1. ordered Cs0.5Na2.5Bi [P3m1, #156]: TASK average electron effective mass 0.18 m₀
2. ordered Sn1.5Si1.5N4 [Pm, #6]: PBEsol+D3(BJ) average electron effective mass 0.30 m₀